formula & symmetry & functional & remark & Debye temperature from elastic constants [K] & observed \\
\hline
K$_{2}$BaGeO$_{4}$ & I$\bar{4}$, tetragonal & GGA-PBEsol & - & 171.0 & - \\
ordered GaP$_{0.5}$As$_{0.5}$ & P$\bar{4}$m2, tetragonal & GGA-PBE & - & 370.3 & - \\
4H-Ag & P63/mmc & WC & - & 224.7 & Ag (Fm-3m): Debye temperature = 226 K (from elastic constants, T to 0 K) \\
Sr$_{2}$InMnO$_{5}$F & Pmmm, orthorhombic & GGA-PBEsol & not the ground state & 500.6 & - \\
ZrNb$_{3}$O$_{8}$ & Cmmm, orthorhombic & LDA & - & 524.5 & - \\
InGa$_{3}$AlP$_{5}$ & Imm2, orthorhombic & SevenNet-0 (machine-learned potential) & - & 329.3 & - \\
HfWC$_{2}$ & P4/mmm, tetragonal & GGA-PBE & - & 550.4 & - \\
ordered Sn$_{0.25}$Si$_{0.25}$Ge$_{0.5}$ & Pmm2, orthorhombic & LDA & - & 344.9 & - \\
K$_{5}$PS$_{4}$Cl$_{2}$ & Amm2, orthorhombic & GGA-PBE & - & 195.1 & - \\
In4B2As3Sb3 & C2 & MACE-MPA-0 (machine-learned potential) & - & 205.8 & - \\
ordered Sn$_{0.0625}$Ge$_{0.1875}$Si$_{0.75}$ & Cm, monoclinic & PET-MAD-S 1.6 (machine-learned potential) & - & 462.5 & - \\
R8 Si & R-3 & GGA-PBEsol & doubtful & 624.8 & Si (Fd-3m): Debye temperature = 640 K (bulk value) \\
InGa$_{2}$Sb$_{3}$ & Imm2, orthorhombic & PET-OMat-S (machine-learned potential) & - & 218.4 & - \\
In5AsSb4 & Imm2 & SevenNet-0+D3(BJ) (machine-learned potential) & - & 150.6 & - \\
ZnGeN$_{2}$ & R$\bar{3}$m, rhombohedral & GGA-PBEsol & - & 590.0 & - \\
fcc Mg & - & GGA-PBE & - & 356.5 & Mg (P63/mmc): Debye temperature = 400 K (calorimetric, low-temperature limit) \\
ordered Sn$_{0.1}$Ge$_{0.9}$ & R3m, rhombohedral & SevenNet-0 (machine-learned potential) & - & 161.5 & - \\
RuSe$_{2}$ & Pnnm, orthorhombic & GGA-PBE & - & 406.0 & - \\
SiGe & Pmma & GFN1-xTB (tight binding) & - & 380.1 & - \\
Li$_{2}$Ag & P6/mmm, hexagonal & GGA-PBEsol & - & 251.0 & - \\
Al$_{3}$NPAs & Imm2, orthorhombic & PET-OMAD-S (machine-learned potential) & - & 494.0 & - \\
ZrSe$_{2}$ & P2$_{1}$/c, monoclinic & r²SCAN+D3(BJ) & - & 282.1 & - \\
wurtzite GaP & - & LDA & - & 443.1 & GaP (cubic, F-43m): Debye temperature = 460 K \\
ordered GaP$_{0.25}$Sb$_{0.75}$ & Pmm2, orthorhombic & GGA-PBEsol & - & 281.5 & - \\